DFT-PBE run on CdZn3O4 [Pm, no. 6] finished: mean distance between the cadmium site and the 4 closest atoms = 2.200 Å
DFT-PBEsol run on MgCd2CoO4 [Cm, no. 8], uniaxial strain ∥ [001]: -4.5% finished: atomic volume = 14 Å³/atom
DFT-PBEsol run on NbTaN2 [P-3m1, no. 164] finished: softest optical mode frequency at q = 0 (negative if unstable) = 179.6 cm-1
HSE06@PBE run on MgZnSe2 [Cm, no. 8], (100) in-plane biaxial strain of +1.6% finished: calculated VBM–CBM gap = 2.8 eV